Crystal & Space group & Functional & d$_{NN}$(Mg–Ni) [Å] & d$_{NN}$(Y–Cu) [Å] \\
\hline
Y-Mg-Ni-Cu compound YMgNiCu & F-43m, no. 216 & r²SCAN & 2.83 & 2.83 \\